## MnSe, sheet, on the lattice of FeSe
DFT-LDA results
net magnetization: 0.66 μ_B/atom

## NiPdLa₄O₈ (C2/m)
GGA-PBEsol results
remark: not the ground state
net magnetization: 0.08 μ_B/atom